Simulation summary

Within MACE-MPA-0 (machine-learned potential), rhombohedral Ti5W [R32] is found to have a stiffness matrix element C11 of 109.8 GPa, a stiffness matrix element C12 of 167.9 GPa, a stiffness matrix element C13 of 120.2 GPa, a stiffness matrix element C33 of 207.8 GPa and a stiffness matrix element C44 of 33.31 GPa.